Computed values

r²SCAN predicts that Y2Ga7 (space group P-3m1, no. 164) has a shear modulus G of 32.3 GPa, a modulus of elasticity of 85.4 GPa, a Poisson coefficient of 0.32, a ρ of 6.51 g/cm³, a hydrostatic bulk modulus of 78.4 GPa and a universal elastic anisotropy (AU) of 2.0.
r²SCAN predicts that Ca2Rh3AuSn4 (space group P-4m2) has a Ca 3d PDOS at EF (states/eV/Ca atom) of 0.42, a Rh 4d PDOS at EF (states/eV/Rh atom) of 0.69, an Au 5d PDOS at EF (states/eV/Au atom) of 0.13, a Sn 5s PDOS at EF (states/eV/Sn atom) of 0.055 and a Sn 5p PDOS at EF (states/eV/Sn atom) of 0.51.
r²SCAN predicts that Ti3Fe4Zn (space group P4/mmm, no. 123) has a Re εr at 633 nm wavelength of 3.1 and an absorptive part ε2 of the complex permittivity for 633 nm light of 17.
r²SCAN + SOC predicts that CaIn2Te4 (space group Cccm, no. 66) has a magnitude of the valence-band spin splitting of 0.00 meV, a linear spin-splitting coefficient for holes of 0.00 eV Å, a SOC-induced conduction-band spin splitting of 0.00 meV and a coefficient α of the linear-in-k spin splitting in the conduction band of 0.00 eV Å.